DFT results

orthorhombic MoPt3P5 (space group Pca2_1, No. 29); r2SCAN+rVV10; formation enthalpy -0.60 eV/atom
monoclinic Mn2Rh3O7(OH) (space group P2_1/m, No. 11); r2SCAN meta-GGA; bulk modulus B_0 193 GPa